According to hybrid DFT (HSE06), sodium manganese titanium selenide (Na2Mn2TiSe6) (space group C2/m) has a computed band-gap energy of 0.6 eV. At the DFT (r2SCAN) level, copper rhodium selenide (CuRhSe4) (space group C2/m) shows a partial DOS of Cu 3d states at E_F per eV and Cu atom of 0.092, a partial DOS of Rh 4d states at E_F per eV and Rh atom of 0.25 and a partial DOS of Se 4p states at E_F per eV and Se atom of 0.27. According to r2SCAN+U+rVV10, cesium titanium bromide (Cs3TiBr6) (space group C2/c) has a bulk modulus K of 11 GPa. According to DFT (r2SCAN), Rb2Mg(CO3)2 (space group R-3m) has an absolute value of the nuclear quadrupole coupling constant of oxygen of 8.30 MHz and a highest-frequency O NQR line of 2.21 MHz. At the DFT (r2SCAN) level, lanthanum manganese cobalt carbide (LaMnCoC2) (space group I-4m2) (remark: With all its spins parallel, the crystal lies 17 meV per spin above this order in r2SCAN, which is far less than in the model. So its spins don't follow the model, and none of these values can be relied on) shows a mean combined spin moment of each Mn atom and the polarization it induces of 1.65 μ_B and a mean combined spin moment of each Co atom and the polarization it induces of 0.27 μ_B. At the DFT (r2SCAN) level, lanthanum cadmium oxide (La2CdO4) (space group C2/m) shows an electron density-of-states effective mass of 0.70 m_e, an effective density of states for electrons at T = 300 K of 1.5e+19 per cm³, a spacing of the two lowest CBs of 1.62 eV, a valence-band hole effective mass of 3.5 m_e, a valence-band density-of-states effective mass of 6.6 m_e and a N_v at 300 K of 4.3e+20 per cm³. At the DFT (r2SCAN) level, Y3Fe2Ge4 (space group C2/m) shows a stiffness coefficient c44 of 38.7 GPa, a stiffness coefficient c55 of 54.1 GPa, a stiffness coefficient c66 of 67.4 GPa, a stiffness coefficient c15 of 8.1 GPa, a stiffness coefficient c25 of 5.5 GPa and a stiffness coefficient c35 of -13.2 GPa. According to r2SCAN+rVV10, CsPbPSe4 (space group Pnma) has a b-axis hole mass m_h,b of 1.2 m_e, a hole effective mass along [001] of 4.2 m_e and an a-axis hole mass m_h,a of 6.8 m_e. At the DFT (r2SCAN) level, Ir2AgGa2 intermetallic (space group P4/mbm) shows a DOS at E_F with SOC of 0.39 per eV per atom. According to r2SCAN+rVV10, CsAsTe2 (space group P21/c) has a computed band-gap energy of 0.7 eV. According to DFT (r2SCAN), copper tantalum vanadium sulfide (Cu6TaVS8) (space group P-4m2) has an absolute value of the nuclear quadrupole coupling constant of vanadium of 0.460 MHz and a highest-frequency V NQR line of 0.098 MHz. According to DFT (r2SCAN), MoPt intermetallic (space group Amm2) has an avg. Bader charge (Mo) of 0.76 e and an avg. Bader charge (Pt) of -0.76 e. According to DFT (r2SCAN), titanium tin fluoride (TiSnF6) (space group C2/m) has a shortest Ti–F bond length of 1.88 Å and a shortest Sn–F bond length of 2.39 Å. According to r2SCAN shifted to the HSE06 gap, K4CuV5O15Cl (space group P4) has a computed absorption onset relative to the band gap of 1.22 eV, a direct optical absorption onset E_onset at 10 μm⁻¹ of 4.40 eV, a linear absorption coefficient (direct transitions, 589 nm) of 0.00 per μm and an ideal solar cell efficiency for a 0.5 μm thick absorber with direct absorption only of 3.9 %. In the lab, MnCO3 (R-3c) shows a bulk modulus of 107 GPa. In the lab, MnCO3 (rhodochrosite, R-3c) shows a density of 3.7 g/cm³ (at STP). At the r2SCAN+U level, manganous carbonate (MnCO3) (space group Pnma) shows a modulus of rigidity (G) of 40.8 GPa, a Young's modulus of elasticity of 108 GPa, a Poisson's coefficient ν of 0.33, a density ρ of 3.59 g cm⁻³, an incompressibility K of 102 GPa and a universal elastic anisotropy index of 0.56. At the r2SCAN+rVV10 level, Ba2Rh3AgBi4 (space group P-4m2) shows a bare intraband plasma frequency ħω_p of 3.74 eV, a lowest unscreened intraband plasma energy over electric-field directions of 2.71 eV, a lowest-energy plasmon of 10.90 eV, a plasmonic FOM (−Re ε/Im ε) at 633 nm of 0.34, a total solar absorptance of an opaque surface of 45 % and a luminous transmittance T_lum for a 10 nm thin film of 49 %. At the r2SCAN+rVV10 shifted to the HSE06 gap level, potassium cerium gold selenide (KCeAuSe3) (space group Cmcm) shows a computed absorption onset relative to the band gap of 0.41 eV, a direct optical absorption onset E_onset at 10 μm⁻¹ of 1.96 eV, a linear absorption coefficient (direct transitions, 589 nm) of 17 per μm and an ideal solar cell efficiency for a 0.5 μm thick absorber with direct absorption only of 20.9 %. At the DFT (r2SCAN) level, 121Sb Mössbauer spectroscopy of strontium lanthanum nickel antimonide (SrLaNi2Sb2) (space group P-3m1) shows an isomer shift (IS) at the Sb site relative to InSb of 2.02 mm/s, a quadrupolar coupling constant at the Sb nucleus of 2.49 mm/s, a V_zz(Sb) of -5.69 ×10²¹ V/m² and an EFG asymmetry parameter η at the Sb site of 0.00. At the DFT (r2SCAN) level, La2YPt2 (space group P4/mbm) shows an average volume per atom of 26 Å3/atom. At the DFT (r2SCAN) level, Sr2Ni3Zn2 intermetallic (space group C2/m) shows a bare intraband plasma frequency ħω_p of 3.25 eV, a lowest unscreened intraband plasma energy over electric-field directions of 2.39 eV, a lowest-energy plasmon of 6.25 eV, a plasmonic FOM (−Re ε/Im ε) at 633 nm of 0.40, a total solar absorptance of an opaque surface of 42 % and a luminous transmittance T_lum for a 10 nm thin film of 31 %. According to r2SCAN + spin-orbit coupling, lithium lead palladium oxide (Li4PbPdO6) (space group C2) has a VB spin splitting of 13 meV and an energy separation of the spin-split conduction bands of 3 meV. According to DFT (r2SCAN), Ti3Ru4Sn intermetallic (space group Pmmm) has a reflectance at a wavelength of 450 nm of 57 %, a reflectance at a wavelength of 550 nm of 58 %, a reflectance at a wavelength of 633 nm of 57 % and a reflectance at a wavelength of 650 nm of 57 %. At the DFT (r2SCAN) level, Y5Au2Sn (space group I4/mcm) shows a L* value of 74, a colour parameter a* of 5, a b* coordinate in CIELAB colour space of 7 and a C*_ab of 9. At the hybrid DFT (HSE06) level, Tl2NiIrO6 (space group C2/m) shows a largest absolute integrated magnetization in any Ni atomic sphere of 1.71 μ_B, a largest absolute integrated magnetization in any Ir atomic sphere of 0.47 μ_B and a largest absolute integrated magnetization in any O atomic sphere of 0.11 μ_B.